With HSE06, we obtain for the (010) surface of AgGaS2 (space group Pna21) (7.9 Å film) a specific surface energy of 0.36 J/m².
Calculations on AgInSe2O8 (space group C2/m) with r²SCAN yield a mean atomic volume of 14.6 A^3/atom.
Calculations on the YVGe(1 0 0) surface (space group P4/nmm) (t_film = 9.6 Å) with r2SCAN+D3(BJ) (remark: doubtful) yield a specific surface energy of 1.93 J/m².
With HSE06, we obtain for a S-for-Te substitution (site 1 of 5) in Cd5Zn2Se2Te5 (space group R3m) (site fraction 1/15) a theoretical maximum gap around the Fermi energy of 1.162 eV and a theoretical ε(lowest unoccupied) − ε(highest occupied) of 1.162 eV.
Calculations on the TiAl12(0 0 1) surface (space group Im-3) (t_film = 3.8 Å) with PBEsol+DMFT yield a highest long-lived on-site d-electron moment in the paramagnetic (PM) phase of 0.632 μ_B, a largest equal-time local magnetic moment of any d shell of 1.764 μ_B and a quasiparticle mass renormalisation of 1.130.
Calculations on the Mg2Rh(1 1 0) surface (space group I4/mmm) (t_film = 4.5 Å) with r²SCAN yield a work function of 3.98 eV.
With rMS-RPBEl, we obtain for the (001) surface of Rh2WO6 (space group P42/mnm) (18.0 Å film) a conduction band minimum below the vacuum level of 3.84 eV.
Calculations on SrY3In2 (space group Pmc21) with PET-OMAD-S (machine-learned potential) yield a ΔHf of -0.38 eV per atom.
With BLYP, we obtain for Cs3H2F (space group Immm) (remark: without LO-TO splitting) a highest-frequency Γ mode without LO–TO splitting of 573 cm⁻¹.
With r2SCAN-L, we obtain for a Se-for-Ge substitution in chalcopyrite CdGeAs2 (doped with 25% selenium) a theoretical ε(lowest unoccupied) − ε(highest occupied) of 0.000 eV.
Calculations on Y3C (space group R-3m) with PET-OMAD-S (machine-learned potential) yield a mean atomic volume of 24.6 A^3/atom.
Calculations on Al4PAs2Sb (space group I-42m) with MACE-MPA-0 (machine-learned potential) yield a lowest ω_opt(Γ) (< 0 if imaginary) of 93.58 cm⁻¹.